First-principles data

SrAgP in P-6m2 / DFT (r2SCAN) / density of states at the Fermi level 0.099 per eV per atom
Sc5ZrRh6 in Cmmm / DFT (r2SCAN) / density of states at the Fermi level 0.50 per eV per atom
Ti2VMo5 in I4/mmm / DFT (r2SCAN) / density of states at the Fermi level 1.09 per eV per atom
Mg2Al in Cmcm / DFT (r2SCAN) / density of states at the Fermi level 0.43 per eV per atom
Sc2Cu7 in R-3m / DFT (r2SCAN) / density of states at the Fermi level 0.68 per eV per atom
V3S in I-42m / DFT (r2SCAN) / density of states at the Fermi level 0.76 per eV per atom
RuIrZnSn in F-43m / DFT (r2SCAN) / density of states at the Fermi level 0.26 per eV per atom
LaYGa2 in Fm-3m / DFT (r2SCAN) / density of states at the Fermi level 0.42 per eV per atom
Ti3Ni4As4 in Pm / DFT (r2SCAN) / density of states at the Fermi level 0.21 per eV per atom
Cu3CrTe2S2 in Cmm2 / DFT (r2SCAN) / density of states at the Fermi level 0.27 per eV per atom
SrSn2Sb in P4/mmm / r2SCAN+rVV10 / density of states at the Fermi level 0.54 per eV per atom
Ba2Sr3Al9 in R-3m / DFT (r2SCAN) / density of states at the Fermi level 0.51 per eV per atom